When Mn on the Zn site (Mn_Zn) in ZnO (charge +2, spin 3/2, about Cs symmetry, nucleus: O with 1 Mn at 1.77 Å and 3 Zn at 2.13 to 2.14 Å, 1.77 Å from the atom with the most spin) is calculated with DFT-HSE06, the isotropic ¹⁷O hyperfine coupling a is -1.81 MHz, the axial ¹⁷O hyperfine coupling b (A∥ = a + 2b) is 7.46 MHz, the quadrupole coupling eQVzz/h of ¹⁷O is -5.10 MHz, the field-gradient asymmetry η is 0.21, the net spin on the atom (in its Voronoi cell) is -0.010 electrons and the net p spin on the atom (in its PAW sphere) is -0.025 electrons. We ran DFT-HSE06 on Sb on Ga's site in InGaZnO4 (space group P2/m) (Ga and Zn ordered in rows, charge +1, spin 1/2, about Cs symmetry, nucleus: O with 1 Sb at 2.02 Å and 3 In at 2.25 to 2.27 Å, 2.02 Å from the atom with the most spin) (remark: this charge is never the stable one) and found that its isotropic ¹⁷O hyperfine coupling a is -89.6 MHz, its axial ¹⁷O hyperfine coupling b (A∥ = a + 2b) is -15.0 MHz, its quadrupole coupling eQVzz/h of ¹⁷O is -3.48 MHz, its field-gradient asymmetry η is 0.06, its net spin on the atom (in its Voronoi cell) is 0.094 electrons and its net s spin on the atom (in its PAW sphere) is 0.010 electrons. We ran DFT-HSE06 on the Ta interstitial (Ta_i) in m-HfO2 (charge +2, spin 1/2, about C1 symmetry, nucleus: O with 3 Hf at 2.11 to 2.32 Å and 1 Ta at 2.19 Å, 2.19 Å from the atom with the most spin) and found that its isotropic ¹⁷O hyperfine coupling a is -2.29 MHz, its axial ¹⁷O hyperfine coupling b (A∥ = a + 2b) is -2.96 MHz, its net spin on the atom (in its Voronoi cell) is 0.034 electrons and its net p spin on the atom (in its PAW sphere) is 0.007 electrons. When interstitial Fe in alpha-quartz SiO2 (space group P3221) (charge +2, spin 2, about C1 symmetry, nucleus: O with 2 Si at 1.65 to 1.68 Å and 1 Fe at 2.21 Å, 2.21 Å from the atom with the most spin) is calculated with PBEsol on HSE06 geometries, the isotropic ¹⁷O hyperfine coupling a is -10.5 MHz, the axial ¹⁷O hyperfine coupling b (A∥ = a + 2b) is -2.01 MHz, the quadrupole coupling eQVzz/h of ¹⁷O is 4.74 MHz and the net spin on the atom (in its Voronoi cell) is 0.051 electrons.